First-principles data

- KH3Se2O6 in P21/c: r²SCAN+rVV10 shifted to the HSE06 gap direct absorption onset at α = 1 μm⁻¹ 6.00 eV, calculated absorption onset relative to the band gap 0.05 eV, direct absorption onset at α = 10 μm⁻¹ 6.09 eV, α_direct at λ = 589 nm 0.00 per μm, ideal solar cell efficiency for a 0.5 μm thick absorber with direct absorption only 0.0 %
- Ac3O4At in P4/mmm: r²SCAN shifted to the HSE06 gap + SOC direct absorption onset at α = 1 μm⁻¹ 3.19 eV, calculated absorption onset relative to the band gap 0.02 eV, direct absorption onset at α = 10 μm⁻¹ 4.43 eV, α_direct at λ = 589 nm 0.00 per μm, ideal solar cell efficiency for a 0.5 μm thick absorber with direct absorption only 2.7 %
- Rb2SrPa2O7 in I4/mmm: r²SCAN shifted to the HSE06 gap + SOC direct absorption onset at α = 1 μm⁻¹ 5.14 eV, calculated absorption onset relative to the band gap 0.47 eV, direct absorption onset at α = 10 μm⁻¹ 5.94 eV, α_direct at λ = 589 nm 0.00 per μm, ideal solar cell efficiency for a 0.5 μm thick absorber with direct absorption only 0.0 %
- Ti4Rb2O9 in C2/m: r²SCAN shifted to the HSE06 gap direct absorption onset at α = 1 μm⁻¹ 4.87 eV, calculated absorption onset relative to the band gap 0.08 eV, direct absorption onset at α = 10 μm⁻¹ 5.16 eV, α_direct at λ = 589 nm 0.00 per μm, ideal solar cell efficiency for a 0.5 μm thick absorber with direct absorption only 0.0 %